Simulation summary

Compound & Symmetry & expt. & Functional & Calculated band gap [eV] \\
\hline
CaSrSi & Pnma & - & hybrid DFT (HSE06) & 0.85 \\
α-tin monoselenide & Pnma & band gap 0.92 eV (single crystal, grown by chemical vapour transport) & G0W0 with spin-orbit coupling & 1.28 \\
AgPN2 & I-42d & - & hybrid DFT (HSE06) & 3.40 \\
Tl2Au4Si & C2/m & - & DFT (r2SCAN) & 0.00 \\